DFT results

PBE gives In2GaAlP4 (space group Cm) a crystal density of 3.977 g/cc, a mean nearest-neighbour (NN) spacing of 2.433 Å, a unit-cell parameter a of 14.99 Å, a b-axis length of 4.041 Å, a length of lattice vector c of 7.005 Å and a lattice angle β of the conventional cell of 117.6 deg.
PBEsol gives HgMgSeTe (space group R3m) a crystal density of 5.878 g/cc, a mean nearest-neighbour (NN) spacing of 2.677 Å, a unit-cell parameter a of 4.437 Å, a length of lattice vector c of 21.45 Å and a Mg-site bond length averaged over the 4 nearest neighbours of 2.676 Å.
r2SCAN gives K2AuInCl6 (space group Fm-3m) a crystal density of 3.582 g/cc, a mean nearest-neighbour (NN) spacing of 2.770 Å, a unit-cell parameter a of 10.38 Å and an In-site bond length averaged over the 6 nearest neighbours of 2.529 Å.
PBE predicts that PbCaFeNbO6 (space group F-43m) (remark: not the ground state) has a crystal density of 6.396 g/cc, a mean nearest-neighbour (NN) spacing of 2.157 Å, a unit-cell parameter a of 7.995 Å and a Pb-site bond length averaged over the 12 nearest neighbours of 2.827 Å.